First-principles data

According to r²SCAN+rVV10, Ni3AgAs3 (space group Pm) has an energy of formation of -0.2 eV per atom.
At the r²SCAN level, Ga5AlAs6 (space group P63cm) shows a shear modulus of 47 GPa and a Young's modulus of 116 GPa.
According to r²SCAN+D4, the (10-14) As2TeSe2 surface (space group R-3m) has a surface energy of 0.2 J/m².
At the r²SCAN+rVV10 level, IrTeF7 (space group P21/c) shows a density of 5.60 g/cm³, an energy above competing phases of 46 meV/atom and a cohesive energy of 3.72 eV/atom.
At the r²SCAN level, Mo3Ge2 (space group P321) shows a density of 8.71 g/cm³, an energy above competing phases of 167 meV/atom, a cohesive energy of 4.91 eV/atom and a states at Fermi level of 0.52 per eV per atom.
According to r²SCAN, CuSi3 (space group Cmcm) has a volume of 17 Å³ per atom.
According to r²SCAN+U+rVV10, FeNb2O7 (space group C2/c) has a computed least direct gap of 0.98 eV.
According to r²SCAN, Sr2SmMgN3 (space group C2/m) (remark: 4f levels left out) has a computed least direct gap of 1.25 eV.